Co4NiCu3 (R-3m) / EAM (force field) (remark: without LO-TO splitting) / highest Γ-point phonon frequency 308 cm⁻¹
HgPbS2 (Amm2, No. 38), at 4 GPa / r2SCAN+rVV10 / volume per atom 21.9 Å3/atom
CsPo (Pbam) / GGA-PBEsol / volume per atom 44.7 Å3/atom
Co5Ru4 (I4/mmm, No. 139) / SevenNet-l3i5 (machine-learned potential) (remark: doubtful: it relaxed to a cell whose proportions differ from the given one's by over 8%) / volume per atom 12.1 Å3/atom
Mg2Hg3Se5 (I-4m2) / r²SCAN / mh* (harmonic average over directions) 0.207 m₀ / optical transition energy (median) 4.159 eV
GaHg2PtGd4 (Pmmm, No. 47), -2.25% uniaxial strain along [010], other dimensions held / HISS / theoretical VBM–CBM gap 0.00 eV
PtCdF6 (P-31c, No. 163) / r²SCAN / theoretical VBM–CBM gap 2.78 eV
Mg2Y3 (P4/mmm), at 6 GPa / HSE / mean density of states in a window of roughly ±0.2 eV centred on EF 0.804 states/eV per atom
Ti2YLiO6 (R3, No. 146) / PBEsol0 / theoretical VBM–CBM gap 5.57 eV
SrIn4As2 (C2/m), on the lattice of BaIn4As2 / GGA-PBEsol / mean density of states in a window of roughly ±0.2 eV centred on EF 0.409 states/eV per atom
Ta3ZrC4 (C2/m, No. 12) / PET-OMAD-S (machine-learned potential) / formation energy -0.80 eV atom⁻¹
Ga5P2As2Sb (C2, No. 5) / r²SCAN / mh* (harmonic average over directions) 0.173 m₀ / Voigt–Reuss–Hill shear modulus 48.17 GPa / Hill Young's modulus EH 118.5 GPa / VRH Poisson's ratio 0.230 / empirically predicted hardness HV 7.274 GPa
SnIn3Ag12 (P4/mmm, No. 123) / BLYP (remark: doubtful: it includes the strain energy of another functional's geometry) / formation energy 0.09 eV atom⁻¹
NbFeSr2O6 (C2/m, No. 12), -1.2% uniaxial strain along [010] / r2SCAN+rVV10 (remark: not the ground state) / total magnetic moment per atom 0.50 μB per atom
Li2UO4 (Cmmm) / HSE / theoretical VBM–CBM gap 4.03 eV
RuTi4 (I4/m, No. 87) / LAK / mean density of states in a window of roughly ±0.2 eV centred on EF 1.202 states/eV per atom
InPdSr (P-62m, No. 189) / PET-OMat-S (machine-learned potential) (remark: without LO-TO splitting) / highest Γ-point phonon frequency 136 cm⁻¹
In3As2Sb (P-3m1, No. 164), -1.2% uniaxial strain along [0001] / MS-B86bl / volume per atom 24.7 Å3/atom
InHf3C (Cmcm, No. 63) / r²SCAN / formation energy -0.66 eV atom⁻¹
FeMnCsCl6 (P312, No. 149) / r²SCAN (remark: not the ground state; doubtful: it includes the strain energy of another functional's geometry) / formation energy -1.53 eV atom⁻¹
Ge3Si (P21/m), +2% biaxial strain in the (001) plane / r²SCAN / lowest zone-center optical phonon frequency (negative if imaginary) 68.84 cm⁻¹
LuCl3 (Pmmn) / DSH / theoretical VBM–CBM gap 6.97 eV
TiC (P63/mmc, No. 194) / RPA@r2SCAN / total energy with respect to the NaCl-type structure 428.2 meV/atom
Pt8IrCoNb2 (P-4m2, No. 115) / SevenNet-l3i5 (machine-learned potential) / lowest zone-center optical phonon frequency (negative if imaginary) -87.02 cm⁻¹
PdRuTi4 (P4/mmm, No. 123) / AM05 / mean density of states in a window of roughly ±0.2 eV centred on EF 0.709 states/eV per atom
Mn3C4 (Immm, No. 71) / GGA-PBEsol / volume per atom 7.6 Å3/atom
CdAgCsSe2 (I-4m2, No. 119) / RS-DDH / theoretical VBM–CBM gap 1.82 eV
Lu2S3 (Pnma, No. 62), +1% uniaxial strain along [001] / GGA-PBEsol / mh* (harmonic average over directions) 0.517 m₀ / strain energy per atom 0.437 meV/atom / uniaxial stress (tension positive) 0.830 GPa
SnGeSe2 (Fd-3m) / HSE (remark: doubtful: it includes the strain energy of another functional's geometry) / energy relative to the ordered R-3m structure 0.094 meV/atom
VNbO5 (P4/nmm, No. 129) / GGA-PBEsol / volume per atom 13.3 Å3/atom
HgZn2Te3 (P1, No. 1), -1.2% uniaxial strain along [001] / HSE / theoretical VBM–CBM gap 0.70 eV
Ni4Co3Fe (Immm, No. 71) / PET-OMat-S (machine-learned potential) / volume per atom 10.9 Å3/atom